DFT results

Compound & System & Functional & Remark & Energy change on moving the solute from a substitutional site in bulk Mo to the segregation site [eV] \\
\hline
Ru at the Σ13 (510)[001] symmetric tilt grain boundary in bcc Mo & replacing molybdenum 1.3 Å from the grain-boundary plane, one solute atom for every 0.76 nm² & r2SCAN & this method missed its lab check & -0.91 \\